First-principles data

1. BaNb2O6 (space group C2/m): r2SCAN+D3(BJ) static permittivity 16.0 [expt.: BaNb2O6 (orthorhombic): static permittivity 30 (ceramic, at microwave frequencies)]
2. Zr₃NiO (space group Cmcm): r²SCAN lowest optical phonon at the zone centre (negative if imaginary) 88.74 cm⁻¹
3. Nb₃W₂Mo (space group P2/m): WC density of states within about 0.2 eV of the Fermi level 0.619 states/eV per atom
4. Sr₂IrCd (space group Cm), biaxial ε∥ = +2.25%, (001) plane: MACE-MPA-0 (machine-learned potential) volume 37.6 Å³ per atom
5. Si₂CN₄ (space group Aea2), uniaxially strained by -2.4% along [100]: HSE volume 13.0 Å³ per atom
6. SrO₃ (space group Aea2), [100]–[010] shear strain: +3%: r²SCAN lowest optical phonon at the zone centre (negative if imaginary) 62.99 cm⁻¹, mean electronic relative permittivity 2.858, long-wavelength refractive index (mean over directions) 1.691
7. ScAuO₂ (space group P6₃/mmc): PBEsol+U volume 13.5 Å³ per atom
8. wurtzite cadmium(II) sulfide (space group P6₃mc), uniaxially strained by -1% along [0001]: HSE computed band gap 2.25 eV [expt.: unstrained CdS (P63mc): band gap 2.4 eV (bulk)]
9. BaCu₂As₂ (space group P4/mmm): PBEsol+SOC density of states within about 0.2 eV of the Fermi level 0.417 states/eV per atom
10. Ba₄As (space group Pm3̄m): SevenNet-0 (machine-learned potential) (remark: without LO-TO splitting) top optical phonon 102 cm⁻¹
11. CoRh3O8 (space group R-3m): rVV10 (remark: without LO-TO splitting) top optical phonon 523 cm⁻¹
12. strontium acetylide (space group C2/m): GGA-PBEsol static permittivity 9.0
13. AuAg₂Zn (space group P4/mmm): r2SCAN+SOC volume 16.4 Å³ per atom
14. Mg₂CaBN₃ (space group P6₃/mmc): HSE volume 14.3 Å³ per atom
15. Cd₄Zn₃S₅Te₂ (space group R3m), biaxial ε∥ = -0.5%, (0001) plane: r²SCAN strain normal to the (0001) plane 0.346 %
16. NaAg₃TiS₄ (space group P4̄3m): MACE-MPA-0 (machine-learned potential) bulk modulus 28 GPa